Simulation summary

We ran r2SCAN+rVV10 on CrBi3As (space group Cc) and found that its atomic volume is 28.9 A^3/atom.
We ran r2SCAN+rVV10 on LaSc2NbS6 (space group P2_1/m) and found that its net spin moment is 0.00 μB/atom.
We ran DFT-r2SCAN on the (1 0 0) Ti3Mn3Sn2 surface (space group Pn-3m) and found that its E_surf is 1.45 J/m^2.
We ran r2SCAN+U on MgFeHfVO6 (space group R3) and found that its atomic volume is 10.8 A^3/atom.
We ran DD-r2SCANH on Mg2BN2F (space group R-3m) and found that its difference between the lowest direct and fundamental band gaps (E_dir − Eg) in DD-r2SCANH is 0.00 eV.
When Bi3O4 (space group P-1) is calculated with r2SCAN+rVV10, the net spin moment is 0.00 μB/atom.
When La4NiHfTiN7 (space group P4_2mc) is calculated with DFT-PBEsol, the incompressibility is 135 GPa.
We ran r2SCAN+rVV10 on InWO (space group P-1) and found that its atomic volume is 17.5 A^3/atom.